With DFT-r2SCAN, we obtain for an O atom (bonded to 1 In and 2 Ga; 2.99 Å from the defect) at an O vacancy (charge 0; the missing O was bonded to 1 In and 2 Ga; nearest metals In at 1.6 Å, Ga at 1.6 Å, Ga at 2.5 Å, Ga at 3.3 Å and Ga at 3.6 Å) in amorphous InGaZnO4 of low density (4.75 g/cm³) (remark: not checked against measurements; a learned potential made the glass; includes a lasting rearrangement of the glass; with the core hole its sign may differ) an O 1s BE shift (initial state only) vs. mean O BE of the defect-free film of -0.02 eV and an O 1s binding energy shift without final-state effects, relative to the same atom in the absence of the defect of 0.11 eV.
Calculations on a near-interface N dangling bond back-bonded to two Si for Si3N4 on polar GaN faces (3.3 Å into the amorphous Si3N4 from interface 1, the Ga face, (0001), of GaN against Si3N4, total charge +1, reaction: N-H + H on an anion → bare N + H2) with DFT-r2SCAN (remark: one path at one site in one model; only H's modes are counted; not checked against measurements) yield a forward-barrier shift from zero-point motion with hydrogen of -0.330 eV, a ΔZPE of the forward barrier for D of -0.234 eV, a zero-point correction to the reverse barrier with hydrogen of -0.077 eV, a ZPE(transition state) − ZPE(final state) for deuterium of -0.055 eV, a zero-point vibrational energy (ZPVE) correction to the energy of reaction, with H of -0.253 eV and a ZPE correction to the reaction energy (D) of -0.179 eV.